Calculated properties

Al2NP (space group R3m), +1% uniaxial strain along [11-20]
functional: PBE+D3
energy difference ΔE with respect to the unstrained lattice: 0.666 meV atom⁻¹
uniaxial stress σ (positive in tension): 1.500 GPa

WMoS2Se2 (space group P-6m2)
functional: DFT (PBEsol)
remark: doubtful: it includes the strain energy of another functional's geometry
formation enthalpy: -0.8 eV/atom

Ni2GeSi (space group P21/m), -2% uniaxial strain along [010]
functional: DFT (PBE)
volume: 13 A^3/atom

Al5P4As (space group Imm2), -1% uniaxial strain along [100]
functional: PBE+D3(BJ)
remark: doubtful
electron band mass: 0.33 m_0